{"compound": "a-InGaZnO (In:Ga:Zn = 1:2:1)", "system": "O atom (neighbours Ga at 1.82 Å (which has 4 O), Zn at 2.03 Å (4 O), In at 2.11 Å (6 O)), quenched structure 8, no defects, broadening of 1 eV, energy axis shifted so the ZnO peak matches experiment", "method": "LAK with a full core hole on r2SCAN geometries", "remark": "such values missed their lab check; a learned potential made the glass", "E_onset (O K-edge, σ = 0.25 Mb) [eV]": 531.81, "E_centroid (O K-edge XAS, 528–548 eV) [eV]": 538.33, "energy of the 1st of 3 peaks in the oxygen K-edge X-ray absorption spectrum [eV]": 533.7, "E_peak (O K-edge XAS, 2nd of 3 peaks) [eV]": 537.4, "oxygen K-edge NEXAFS peak position (3rd peak out of 3) [eV]": 543.2}